First-principles data

Q: What does HSE06 on r2SCAN+rVV10 geometries give for a coherent, periodic multilayer of rock-salt-type MgO and ZnO with layers parallel to (110) (1/1 cation-plane stacking, zero stress, P4/mmm symmetry) (remark: not checked against measurements)?
A: The computed electronic band gap is 3.5 eV.

Q: What does r2SCAN+rVV10 give for zinc blende AlN with Ga on 8.33% of the cation sites and Gd on 8.33% of the cation sites (stress-free, one quasi-random Al40Ga4Gd4N48 cell) (remark: the same calculation in HSE06 missed its lab check; 4f levels left out)?
A: The computed electronic band gap (counting any defect levels) is 3.5 eV.

Task: estimate the r2SCAN+rVV10 result for Al,Ta co-doped antipolar orthorhombic Pbca ZrO2 with 6.25% Al and 6.25% Ta on the cation sites (epitaxial constraint: polar phase (001), biaxial strain 0%, orientation of lowest energy for this phase, 1 SQS, Zr28Al2Ta2O64) (remark: not checked against measurements).
Answer: computed electronic band gap (counting any defect levels) 4.0 eV

Task: estimate the HSE06 on r2SCAN+rVV10 geometries result for polar orthorhombic (Pca21) Hf0.5Zr0.5O2 with Er on 6.25% of the cation sites and compensating vacancies on 1.56% of the O sites (clamped to the polar phase's (111) plane at +2% biaxial strain, in its own lowest orientation, one quasi-random Hf15Zr15Er2O63 cell) (remark: not checked against measurements; 4f levels left out).
Answer: computed electronic band gap (counting any defect levels) 5.0 eV